{"formula": "Ac1 Ba2 Bi1 O6", "sg": "Fm-3m, No. 225", "xc": "r2SCANh", "magnetic moment [μB per atom]": 0.00}
{"formula": "NaIn", "sg": "Fd-3m", "xc": "DFT-PBE", "formation energy [eV per atom]": -0.16}
{"formula": "AlB2-type niobium diboride", "xc": "DFT-r2SCAN", "magnetic moment [μB per atom]": 0.00}
{"formula": "O12 Sc2 Si3 Sr3", "sg": "Ia-3d, No. 230", "case": "compare: mixture", "xc": "DFT-PBEsol", "volume in PBEsol [Å³ per atom]": 12.23, "formation energy in PBEsol [eV per atom]": -3.227}
{"formula": "B2 F8 Li1 Na1", "sg": "R32, No. 155", "xc": "DFT-HSE06", "magnetic moment [μB per atom]": 0.00}
{"formula": "Be1 Ge2 Ir3 Mn3", "sg": "P-62m, No. 189", "xc": "DFT-r2SCAN", "density [g/cm³]": 12.06, "energy above competing phases [meV/atom]": -20, "cohesive energy [eV/atom]": 5.21, "states at Fermi level [per eV per atom]": 0.28}
{"formula": "HoWN3", "sg": "C2/c", "case": "no spin", "xc": "DFT-PBE", "formation energy [eV per atom]": -1.01}
{"formula": "F1 O6 U3", "sg": "P-1, No. 2", "xc": "DFT-r2SCAN", "largest atomic moment [μB]": 1.62, "magnetisation [T]": 0.47, "lead of parallel spins over the best other order [meV per magnetic atom]": 6}
{"formula": "NiIrGe", "sg": "Pnma", "case": "no spin", "xc": "DFT-r2SCAN", "density [g/cm³]": 13.87, "cohesive energy [eV/atom]": 5.42, "states at Fermi level [per eV per atom]": 0.60}
{"formula": "Li6LaSb3", "sg": "R-3m", "xc": "DFT-HSE06", "theoretical band gap [eV]": 0.54}
{"formula": "Al2 Cd3 Te8 Zn2", "sg": "F222, No. 22", "xc": "DFT-r2SCAN", "theoretical least direct gap [eV]": 1.61}
{"formula": "Co3 S4 Zn1", "sg": "I-42m, No. 121", "case": "double counting: fixed, kelvin: 600", "xc": "PBEsol+DMFT at 600 K with a fixed double counting", "magnetic ions' share of the states at the poorer edge of the gap by DMFT, taken as 0 if there is no gap or a wide band sets it [%]": 0.0, "mean lasting moment of the Co atoms by DMFT [μB]": 1.9}
{"formula": "Ga1 Ge2 Ni1 Y1", "sg": "Cmmm, No. 65", "xc": "DFT-r2SCAN", "bulk modulus [GPa]": 102}
{"formula": "K2LiCu3S4", "sg": "C222", "xc": "DFT-r2SCAN", "formation energy [eV per atom]": -0.85}
{"formula": "Fe3 Ni4 Sb4", "sg": "I-42m, No. 121", "xc": "DFT-r2SCAN", "largest atomic moment [μB]": 3.27, "magnetisation [T]": 0.72, "size of the spin polarisation at Fermi level [%]": 43, "lead of parallel spins over the best other order [meV per magnetic atom]": 34}
{"formula": "As2 Ba1 In2", "sg": "P21/m, No. 11", "xc": "DFT-r2SCAN", "density [g/cm³]": 5.75, "energy above competing phases [meV/atom]": -16, "cohesive energy [eV/atom]": 3.32}
{"formula": "Ni5 Y1", "sg": "P6/mmm, No. 191", "xc": "DFT-r2SCAN", "largest atomic moment [μB]": 0.51, "magnetisation [T]": 0.28, "size of the spin polarisation at Fermi level [%]": 52, "lead of parallel spins over the best other order [meV per magnetic atom]": 25}
{"formula": "lenaite (silver iron disulfide)", "xc": "DFT-PBE", "density [g/cm³]": 4.58, "energy above competing phases [meV/atom]": 112, "cohesive energy [eV/atom]": 3.68, "experimental value": "density = 4.53 g/cm³ (chalcopyrite)"}
{"formula": "Lu4 Pb1 Rb1 Te4", "sg": "R-3m, No. 166", "xc": "DFT-r2SCAN", "bulk modulus [GPa]": 45}
{"formula": "B4 Co2 Ti3 V1", "sg": "Cmmm, No. 65", "xc": "DFT-r2SCAN", "largest atomic moment [μB]": 1.58, "magnetisation [T]": 0.34, "size of the spin polarisation at Fermi level [%]": 58, "lead of parallel spins over the best other order [meV per magnetic atom]": 6}
{"formula": "Mg1 Ni1 P1", "sg": "Pnma, No. 62", "xc": "DFT-r2SCAN", "density [g/cm³]": 4.70, "cohesive energy [eV/atom]": 3.90, "states at Fermi level [per eV per atom]": 0.42}
{"formula": "In1 Ni4 Yb1", "sg": "F-43m, No. 216", "xc": "DFT-r2SCAN", "bulk modulus [GPa]": 143}
{"formula": "1T-titanium(IV) telluride", "xc": "r2SCAN+rVV10", "density [g/cm³]": 6.14, "energy above competing phases [meV/atom]": -34, "cohesive energy [eV/atom]": 4.14, "states at Fermi level [per eV per atom]": 0.42, "experimental value": "density = 6.26 g/cm³ (CdI2 type, X-ray diffraction), cohesive energy = 3.84 eV per atom (heats of formation)"}
{"formula": "B6 Nb1 V2", "sg": "P6/mmm, No. 191", "xc": "DFT-r2SCAN", "magnetic moment [μB per atom]": 0.00}